compound	space group	case	functional	remark	density of states within about 0.2 eV of the Fermi energy [states/eV per atom]
(11-20)-oriented rhombohedral Zr<sub>2</sub>Hf<sub>2</sub>CN<sub>3</sub> surface	R3m	6.4 Å thin film	DFT-r2SCAN	doubtful	0.444
(11-20)-oriented rhombohedral AlAg surface	R-3m	10.4 Å thin film	PW91	-	0.386